crystal	functional	remark	dissociation energy D_0 [eV]
gas-phase dissociation InMe2Cl⁻ → InMe2 + Cl⁻	ωB97M-V//ωB97X-D3(BJ)	not checked against measurements	1.59